Within r²SCAN+rVV10//rev-vdW-DF2, the reaction Ru(C6H6)(chd)(g) + 6 N2H4(g) → Ru(s) + 12 HCN(g) + 13 H2(g) (chd: 1,3-cyclohexadiene) (remark: this method missed its lab check, putting depositions too far uphill) is found to have an electronic reaction energy of 15.31 eV, a reaction free energy with each gas at 1 bar (200 °C) of -0.59 eV, a reaction free energy with each gas at 1 bar (300 °C) of -3.15 eV and a reaction free energy with each gas at 1 bar (400 °C) of -5.74 eV.